Calculated properties

Q: What does WC give for Mo3Nb2ZrC6 [No. 10]?
A: The density of states N(E) averaged over approximately EF ± 0.4 eV is 0.427 states/eV per atom.

Q: What does PBEsol give for a neutral C vacancy (site 2 of 2) in Nb2CN [Imma] (32-atom cell)?
A: The density of states N(E) averaged over approximately EF ± 0.4 eV is 0.377 states/eV per atom.

Q: What does PBE+D3(BJ) give for a Sb_Sn center in GeSiCSn [No. 156] (1/9 substitution)?
A: The density of states N(E) averaged over approximately EF ± 0.4 eV is 0.123 states/eV per atom.

Task: estimate the LDA result for InPt5Si [No. 123] (remark: doubtful).
Answer: density of states N(E) averaged over approximately EF ± 0.4 eV 0.386 states/eV per atom